[rev-vdW-DF2] MoO₂Cl₂* → MoO₂Cl* + Cl* on Mo(110) precovered with 14.3 Zn/nm², A = 1.12 nm² (remark: this method missed its lab check on clean surfaces' barriers): activation barrier relative to the adsorbed reactant = 0.18 eV, transition-state energy relative to the gas-phase reactant = -1.09 eV, transition-state energy relative to that on the clean surface, both referenced to the gas phase = 3.40 eV
[optB88-vdW//rev-vdW-DF2] the reaction cyclo[C(O)CH2CH2CHCHCH2CH2CH]* → cyclo[C(O)CH2CHCHCHCH2CH2CH]* + H* on Cu(111) (remark: the same calculation in rev-vdW-DF2 missed its lab check): activation barrier relative to the adsorbed reactant = 1.18 eV
[optB88-vdW//rev-vdW-DF2] elementary step CH₃CH(CH₃)OH* → CH₃CH(CH₃)O* + H* on EtCp-covered Ru(0001) (1.9 EtCp nm⁻²), A = 1.59 nm² (remark: the same calculation in rev-vdW-DF2 missed its lab check on clean surfaces' barriers): activation barrier relative to the adsorbed reactant = 0.53 eV
[r²SCAN+rVV10//rev-vdW-DF2] ligand-loss step on N/Ti-terminated TiN(100) (Ti(CH₃CH(CH₃)O)(NH₂)* → Ti(NH₂)* + CH₃CH(CH₃)O*) (remark: the same calculation in rev-vdW-DF2 missed its lab check; the saddle has no imaginary mode on a rigid slab): activation barrier relative to the adsorbed reactant = 2.19 eV
[rev-vdW-DF2] the reaction SiBrCl2* → SiBrCl* + Cl* on Si-terminated TiSi(210) (axes b < c < a) (remark: this method missed its lab check): activation barrier relative to the adsorbed reactant = 0.13 eV
[optB88-vdW//rev-vdW-DF2] surface reaction SiH₃SiH₂(a) → SiH₃(a) + SiH₂(a) on ZrSi₂(021) terminated by Si (cell with c < a < b) (remark: the same calculation in rev-vdW-DF2 missed its lab check): activation barrier relative to the adsorbed reactant = 0.54 eV
[optB88-vdW//rev-vdW-DF2] *CH₃Cl → *CH₃ + *Cl on the Al/Ni-terminated NiAl(110) facet (remark: the same calculation in rev-vdW-DF2 missed its lab check): activation barrier relative to the adsorbed reactant = 0.82 eV, transition-state energy relative to the gas-phase reactant = 0.45 eV
[r²SCAN+rVV10//rev-vdW-DF2] the reaction Ti(N(CH3)2)2(C2H5)Cl* → Ti(N(CH3)2)2Cl* + C2H5* on Al-terminated Al3Ti(110) (remark: the same calculation in rev-vdW-DF2 missed its lab check; may include the slab's own magnetism): activation barrier relative to the adsorbed reactant = 0.66 eV